DFT results

Q: What does PBE0-D3(BJ) give for the gas-phase reaction Rh(acac)(chd) → Rh(acac) + chd (acac: acetylacetonato, chd: 1,3-cyclohexadiene)?
A: The shortest Rh-C distance to the leaving ligand in the reactant is 2.062 angstrom, the longest rhodium-carbon distance to the departing ligand in the reactant is 2.113 angstrom, the cumulative Wiberg-Mayer bond order of the leaving ligand to the remaining fragment is 1.99, the Bader charge of the leaving ligand in the reactant is -0.05 e and the De to unrelaxed fragments is 466 kJ mol⁻¹.

Q: What does PBE0-D3(BJ) give for the gas-phase reaction Rh(EtCp)(CO)2 → Rh(CO)2 + EtCp?
A: The shortest Rh-C distance to the leaving ligand in the reactant is 2.225 angstrom, the longest rhodium-carbon distance to the departing ligand in the reactant is 2.285 angstrom, the cumulative Wiberg-Mayer bond order of the leaving ligand to the remaining fragment is 0.95, the Bader charge of the leaving ligand in the reactant is -0.17 e and the De to unrelaxed fragments is 411 kJ mol⁻¹.

Task: estimate the PBE0-D3(BJ) result for the gas-phase reaction RhCp(chd) → Rh(chd) + Cp (chd: 1,3-cyclohexadiene).
Answer: shortest Rh-C distance to the leaving ligand in the reactant 2.205 angstrom, longest rhodium-carbon distance to the departing ligand in the reactant 2.275 angstrom, cumulative Wiberg-Mayer bond order of the leaving ligand to the remaining fragment 1.14, Bader charge of the leaving ligand in the reactant -0.26 e and De to unrelaxed fragments 489 kJ mol⁻¹

Task: estimate the PBE0-D3(BJ) result for the gas-phase reaction RhCp(cod) → RhCp + cod (cod: 1,5-cyclooctadiene).
Answer: shortest Rh-C distance to the leaving ligand in the reactant 2.097 angstrom, longest rhodium-carbon distance to the departing ligand in the reactant 2.111 angstrom, cumulative Wiberg-Mayer bond order of the leaving ligand to the remaining fragment 2.04, Bader charge of the leaving ligand in the reactant -0.21 e and De to unrelaxed fragments 498 kJ mol⁻¹

Q: What does PBE0-D3(BJ) give for the gas-phase reaction Rh(allyl)(C2H4)2 → Rh(C2H4)2 + allyl?
A: The shortest Rh-C distance to the leaving ligand in the reactant is 2.133 angstrom, the longest rhodium-carbon distance to the departing ligand in the reactant is 2.169 angstrom, the cumulative Wiberg-Mayer bond order of the leaving ligand to the remaining fragment is 1.21, the Bader charge of the leaving ligand in the reactant is -0.17 e and the De to unrelaxed fragments is 352 kJ mol⁻¹.